SrAl4 (space group I4/mmm) by DFT-r2SCAN → width of the hyperbolic energy window 0.28 eV, C*ab 5, L* 82, red–green coordinate a* 1, b* color value (+ yellow, − blue) -5, lowest of the three principal plasma energies 2.46 eV